formula & space group & system & theory & remark & result & measured \\
\hline
ordered Sc$_{0.75}$Ga$_{0.25}$N(100) surface & I4/mmm & 11.2-Å-thick slab & PET-OMat-S (machine-learned potential) & - & E$_{surf}$ 0.99 J m⁻² & - \\
GeSi5N8 & Pm & neutral Ge-on-Si antisite (site 4 of 5), 28-atom cell, from the pure elements & DFT (PBE) & doubtful: it includes the strain energy of another functional's geometry & formation enthalpy 2.60 eV & - \\
ordered Ga$_{0.5}$Al$_{0.5}$As & P1 & substitutional Hg on the Ga site (site 1 of 3), 1/6 substitution & DFT-LDA & - & energy of substitution 1.47 eV & - \\
MoGeSi(100) surface & I4mm & 4.9-Å-thick slab & DFT-LDA & doubtful: it includes the strain energy of another functional's geometry & E$_{surf}$ 2.42 J m⁻² & - \\
Sc3InAl2N6 & Cm & - & DFT (PBEsol) & doubtful & total (electronic + ionic) dielectric constant 38.1 & - \\
LaYSi & I4/mmm & neutral native Si interstitial, supercell of 30 atoms & DFT (PBEsol) & - & maximum host-atom displacement 1.714 angstrom & - \\
PdNiSi$_{2}$(100) surface & Pmn2$_{1}$ & 10.2-Å-thick slab & DFT (PBEsol) & - & average nearest-neighbor distance ⟨d$_{NN}$⟩ 2.298 angstrom; separation of the film's two opposite outermost atomic planes 8.404 angstrom; smallest interatomic separation 2.204 angstrom & - \\
Mo$_{2}$WSe$_{3}$Te$_{3}$ & - & 2D form & r2SCAN meta-GGA & - & ω$_{max}$(Γ) of the simulation cell 317.3 cm^-1 & - \\
rock-salt RbH & Fm-3m & substitutional Ba on the Rb site, 1/27 substitution & MACE-MPA-0 (machine-learned potential) & - & energy of substitution -0.65 eV & - \\
Hf$_{2}$TiCN$_{2}$ & P3m1 & neutral antisite Hf on the Ti sublattice (next to 6 N), 36-atom host supercell, chemical potentials taken from the elemental phases & PET-OMat-S (machine-learned potential) & - & formation enthalpy -0.26 eV & - \\
FeTaSe$_{4}$ & Cm & 2D form, N = 2 layers & r²SCAN+rVV10 & doubtful & cleavage energy E$_{cl}$ 0.36 J m⁻² & - \\
TaW(010) surface & Cmmm & 4.6-Å-thick slab & DFT (PBE) & - & average nearest-neighbor distance ⟨d$_{NN}$⟩ 2.679 angstrom; separation of the film's two opposite outermost atomic planes 2.307 angstrom; smallest interatomic separation 2.563 angstrom & - \\
diamond-cubic Ge & Fd-3m & - & HSE06 hybrid DFT & doubtful: the result may owe much to the strain of another method's geometry & calculated E$_{g}$ 0.34 eV & - \\
LiCd$_{5}$O$_{3}$F$_{5}$ & R3m & substitutional Ga on the Cd site (next to 1 F and 3 O), 1/10 substitution & DFT (PBEsol) & - & energy of substitution -1.63 eV & - \\
Cd3SSeTe & Cm & - & DFT-LDA & doubtful: it includes the strain energy of another functional's geometry & ΔE$_{f}$ -0.48 eV per atom & - \\
NiSi2 & Fm-3m & (111) surface, 12.4 Å film & DFT (PBE) & - & vacuum work function 4.49 eV & NiSi2 (Fm-3m): work function = 5.03 eV \\